Calculated properties

r2SCAN+DMFT at 600 K with a fixed double counting predicts that hexagonal MnRuAs in No. 189 (double counting: fixed, kelvin: 600) has a magnetic-ion contribution to the states at the poorer edge of the DMFT gap (0 if there is no gap or a wide band sets it) of 0.00 %.

r2SCAN+DMFT at 600 K with a fixed double counting predicts that YCo3B2 in P6/mmm (double counting: fixed, kelvin: 600) has a magnetic-ion contribution to the states at the poorer edge of the DMFT gap (0 if there is no gap or a wide band sets it) of 0.00 %.

r2SCAN+DMFT at 600 K with a fixed double counting predicts that A15 V₃Au in No. 223 (double counting: fixed, kelvin: 600) has a magnetic-ion contribution to the states at the poorer edge of the DMFT gap (0 if there is no gap or a wide band sets it) of 0.00 %.

r2SCAN+DMFT at 600 K with a fixed double counting gives FeSiB in C2/m (double counting: fixed, kelvin: 600) a magnetic-ion contribution to the states at the poorer edge of the DMFT gap (0 if there is no gap or a wide band sets it) of 0.00 %.

r2SCAN+DMFT at 600 K with a fixed double counting gives tetragonal Mn₆GeSi in No. 123 (double counting: fixed, kelvin: 600) a magnetic-ion contribution to the states at the poorer edge of the DMFT gap (0 if there is no gap or a wide band sets it) of 0.00 %.

r2SCAN+DMFT at 600 K with a fixed double counting gives orthorhombic MnFe₂Sn₃ in No. 65 (double counting: fixed, kelvin: 600) a magnetic-ion contribution to the states at the poorer edge of the DMFT gap (0 if there is no gap or a wide band sets it) of 0.00 %.

r2SCAN+DMFT at 600 K with a fixed double counting predicts that WCo7 in P-6m2 (double counting: fixed, kelvin: 600) has a magnetic-ion contribution to the states at the poorer edge of the DMFT gap (0 if there is no gap or a wide band sets it) of 0.00 %.

r2SCAN+DMFT at 600 K with a fixed double counting predicts that orthorhombic Fe₅Al₆ in No. 71 (double counting: fixed, kelvin: 600) has a magnetic-ion contribution to the states at the poorer edge of the DMFT gap (0 if there is no gap or a wide band sets it) of 0.00 %.

r2SCAN+DMFT at 600 K predicts that Ni4TiGeO8 in F-43m (double counting: following, kelvin: 600) has a magnetic-ion contribution to the states at the poorer edge of the DMFT gap (0 if there is no gap or a wide band sets it) of 3 %.

r2SCAN+DMFT at 600 K with a fixed double counting predicts that orthorhombic Co₃RuGa₄ in No. 47 (double counting: fixed, kelvin: 600) has a magnetic-ion contribution to the states at the poorer edge of the DMFT gap (0 if there is no gap or a wide band sets it) of 0.00 %.